Computed values

PBEsol ΔSCF on r2SCAN+rVV10 geometries run on a-SiO2 with OH coverage of 4.1 nm⁻², C atom (in a molecule with no bond to the surface; bonded to 2 H, O and C) of intact adsorbed EtOH, surface coverage 0.69 nm⁻² (remark: its lab check passed, but had no case like this; one small patch, and a learned potential made the glass; the surface is metastable, as it has a lower form) finished: core-level C 1s binding energy (from the vacuum level of the adsorbate-free surface, calibrated to one measured line) = 292.09 eV